DFT results

Crystal  Space group  Case  Method  Remark  Result
rock-salt InP  Fm-3m  -  LDA  -  D(E) averaged from about 0.4 eV below to about 0.4 eV above EF 0.539 states/eV per atom
Hf3ZrN2  C2/m  F substituting for N (next to 4 Hf and 2 Zr), 1 in 12  r2SCAN  -  D(E) averaged from about 0.4 eV below to about 0.4 eV above EF 0.578 states/eV per atom
Fe2ZnAl  I-4m2, tetragonal  (100) slab, t_film = 5.4 Å  r2SCAN  -  total magnetic moment per atom 1.3 Bohr magnetons per atom
ScRu4Sn6  I-42m, tetragonal  (100) slab, t_film = 10.2 Å  BEEF-vdW  -  E_vac − EF 4.4 eV
Zr3GaN2  P63/mmc, hexagonal  arsenic replacing nitrogen, sublattice concentration 1/12  r2SCAN+SOC  doubtful: it includes the strain energy of another functional's geometry  substitution energy E_sub 3.7 eV
Ni6ZnCdO14  R3, rhombohedral  -  PBEsol  doubtful  harmonic mean of the directional hole effective masses 6.679 mₑ
LaRhPdSbAs  -  (100) thin film, ~9 Å thick, indexed on the ordered crystal's axes  LDA  -  computed E_gap 0.0 eV
Co2AlGe2  P-3m1  (0001) surface, 9.4 Å film  r2SCAN  -  specific surface energy 1.1 J/m2